First-principles data

Crystal & System & Method & Remark & Lower bound on log10 of the TiN(100):SiO$_2$ uptake-rate ratio at 150 °C & Lower bound on log10 of the TiN(100):SiO$_2$ uptake-rate ratio at 250 °C & Lower bound on log10 of the TiN(100):SiO$_2$ uptake-rate ratio at 350 °C & Upper limit of the common logarithm of the ratio of the uptake rate on the (100) surface of TiN to that on SiO$_2$ at 150 °C & Upper limit of the common logarithm of the ratio of the uptake rate on the (100) surface of TiN to that on SiO$_2$ at 250 °C & Upper limit of the common logarithm of the ratio of the uptake rate on the (100) surface of TiN to that on SiO$_2$ at 350 °C \\
\hline
bare TiN(100) versus amorphous SiO$_2$ with 4.1 OH per nm² & initial uptake of tricarbonyl(1,3-cyclohexadiene)ruthenium after the inhibitor bis(dimethylamino)dimethylsilane (100 Pa; a layer with a one-molecule gap in each cell wherever it stays), under 10 Pa of precursor & transition-state theory on r2SCAN+rVV10 (no better than guessing on published processes) & this method missed its lab check on sticking probabilities; first steps on ideal surfaces, not a film's selectivity; one patch of a glass that a learned potential made; the limits are for a further step that takes 1 s or no time; the slab has a lower form; this approach missed its lab check on selectivity; uptake on SiO2 may be too high; uptake on TiN(100) is rough & 12.3 & 10.2 & 8.7 & 15.1 & 12.0 & 12.1 \\